First-principles data

Within DFT (LDA), the (010) surface of BAlN2 (Pmn21) (5.0 Å film) (remark: doubtful: it includes the strain energy of another functional's geometry) is found to have a surface formation energy of 6.08 J/m2.
A 2D sheet of Pt₂SeSTe₂ was studied in HSE06@PBE, where its calculated E_gap equals 1.40 eV.
Within PET-MAD-S 1.6 (machine-learned potential), Zr3InN4 (Pm-3m) is found to have an isotropic shear modulus μ (Hill approximation) of 115.8 GPa, a Young's modulus E in the Hill approximation of 293.3 GPa, a frequency of the highest optical mode at Γ in the computed cell of 472.6 cm⁻¹, an alloy formation enthalpy from the Fm-3m parent compounds InN and ZrN of 88.84 meV per atom, a polycrystalline Poisson's ratio ν (Hill average) of 0.267 and an isotropic aggregate V_P of 6.975 km/s.
Within PBE0@PBE, a neutral O-site vacancy (4-fold site) in TaLaBa₂O₆ (C2/m, No. 12) (30-atom supercell) is found to have a calculated widest gap in the density of states around E_F of 3.973 eV and a calculated HOMO-LUMO energy gap ΔE_HL of 1.876 eV.